DFT results

We ran mBJ on PdCaO₃ (P6₃/mmc) (under 8 GPa) and found that its hole effective mass (harmonic mean over directions) is 2.415 m₀.

When C4H4O2 (P21) (at 1.5 GPa) is calculated with r2SCAN+D3(BJ) (remark: doubtful: two programs disagree under rVV10), the hole effective mass (harmonic mean over directions) is 2.846 m₀.

We ran TASK on CO2 (Pbcn) (at 1.5 GPa) (remark: doubtful) and found that its hole effective mass (harmonic mean over directions) is 3.192 m₀.

We ran r2SCAN+D3(BJ) on Te (C2/c) and found that its hole effective mass (harmonic mean over directions) is 0.696 m₀. In experiments on Te (P3121), the hole mass is 0.19 m_e.

When Na₃Ba₃P₂Bi (P6̄2m) (under 3 GPa) is calculated with vdW-DF3-opt2, the hole effective mass (harmonic mean over directions) is 0.295 m₀.

When C₈H₄N₂S₂ (P2₁/c) (under 1.5 GPa) is calculated with r2SCAN+D3(BJ), the hole effective mass (harmonic mean over directions) is 2.107 m₀.

We ran GGA-PBEsol on Cu₄CaSrO₄ (I4̄m2) (applied [100]–[001] shear of +6.75%) and found that its hole effective mass (harmonic mean over directions) is 0.688 m₀, its strain energy is 4.982 meV atom⁻¹ and its shear stress τ is 1.768 GPa.

We ran r²SCAN on C16H22O8 (P-1) (at 1 GPa) and found that its hole effective mass (harmonic mean over directions) is 2.389 m₀.

When NiSrO₃ (P6₃mc) (-1.5% (112̄0) biaxial strain) is calculated with r²SCAN (remark: doubtful), the hole effective mass (harmonic mean over directions) is 4.007 m₀.

We ran GGA-PBEsol on FeAsSe (P2₁/c) and found that its hole effective mass (harmonic mean over directions) is 1.697 m₀.

We ran LDA on Li₂CN₂ (I4/mmm) and found that its hole effective mass (harmonic mean over directions) is 1.042 m₀.

We ran r²SCAN on NbBi₃O₇ (C222₁) (remark: doubtful) and found that its hole effective mass (harmonic mean over directions) is 1.438 m₀.

We ran r²SCAN on VKCl₆ (F4̄3m) (-1% [111] uniaxial strain) (remark: doubtful) and found that its hole effective mass (harmonic mean over directions) is 1.593 m₀.

When YInGaScN₄ (Pm) is calculated with r²SCAN, the hole effective mass (harmonic mean over directions) is 0.866 m₀, the Voigt–Reuss–Hill shear modulus is 46.71 GPa, the Hill Young's modulus E_H is 126.1 GPa, the Voigt-Reuss-Hill Poisson ratio ν_VRH is 0.349 and the aggregate compressional wave velocity V_P is 6.203 km/s.

When Pt₄Zr₂HfSb₄ (I4̄2m) is calculated with HLE17, the hole effective mass (harmonic mean over directions) is 0.557 m₀.

We ran LDA on CdPbSe₂ (P6₃mc) (-1.5% [112̄0] uniaxial strain) and found that its hole effective mass (harmonic mean over directions) is 1.055 m₀, its strain energy is 0.521 meV atom⁻¹ and its uniaxial stress σ (positive in tension) is -0.413 GPa.

We ran GLLB-SC on BiCaCs (P4/nmm) (under 3 GPa) (remark: doubtful) and found that its hole effective mass (harmonic mean over directions) is 1.149 m₀.

We ran GLLB-SC on Mg₄SSe₃ (Amm2) (+2.4% (001) biaxial strain) and found that its hole effective mass (harmonic mean over directions) is 0.732 m₀.

When SiC (P3m1) (-2% uniaxial strain along [1-100]) is calculated with GGA-PBEsol, the hole effective mass (harmonic mean over directions) is 0.622 m₀, the median of the energy distribution of optical transitions is 7.253 eV, the strain energy is 6.145 meV atom⁻¹ and the uniaxial stress σ (positive in tension) is -9.464 GPa. As measured, unstrained SiC (6H, P63mc) has a hole mass of 1 m_e.

When cubic CaSiO₃ perovskite is calculated with rMGGAC, the hole effective mass (harmonic mean over directions) is 0.885 m₀.

When Na₉PTe₃ (Pm3̄m) is calculated with GGA-PBEsol (remark: doubtful), the hole effective mass (harmonic mean over directions) is 1.052 m₀.

We ran mBJ on SrCaSiO4 (Cmcm) (remark: doubtful) and found that its hole effective mass (harmonic mean over directions) is 1.397 m₀.

We ran r²SCAN on Zn2TiO4 (P4322) (-0.75% biaxial strain in the (001) plane) (remark: doubtful) and found that its hole effective mass (harmonic mean over directions) is 1.630 m₀.

We ran TM on LaSiNbO6 (P-31c) (remark: doubtful) and found that its hole effective mass (harmonic mean over directions) is 1.272 m₀.

When Al₂ZnSe₄ (R3̄m) (+1% (0001) biaxial strain) is calculated with r2SCAN+D4, the hole effective mass (harmonic mean over directions) is 0.720 m₀.

When C₆H₁₀N₄O (P1̄) (under 0.5 GPa) is calculated with vdW-DF3-opt2 (remark: doubtful), the hole effective mass (harmonic mean over directions) is 5.421 m₀.

When AlSr₂BaO₄F (I4/mcm) is calculated with GGA-PBEsol, the hole effective mass (harmonic mean over directions) is 1.857 m₀.

We ran rev-vdW-DF2 on La₂GeBr₂ (P3̄m1) (applied [11̄00]–[112̄0] shear of +1.12%) (remark: doubtful) and found that its hole effective mass (harmonic mean over directions) is 0.906 m₀.

When Na₂O₈IBr (I4̄m2) is calculated with r²SCAN, the hole effective mass (harmonic mean over directions) is 3.071 m₀.

We ran SOGGA on ferroelectric TaLiO₃ (applied [0001]–[112̄0] shear of +2.25%) (remark: doubtful) and found that its hole effective mass (harmonic mean over directions) is 2.110 m₀.

When Mg₂Ba₂Sb₃ (C2/m) is calculated with LDA (remark: doubtful: the gap is so narrow that the bands may be inverted), the hole effective mass (harmonic mean over directions) is 0.357 m₀.

When wurtzite GaAs (P63mc) (-1.5% biaxial strain in the (11-20) plane) is calculated with TASK, the hole effective mass (harmonic mean over directions) is 0.201 m₀. As measured, unstrained GaAs (F-43m) has a hole mass of 0.51 m_e (density-of-states).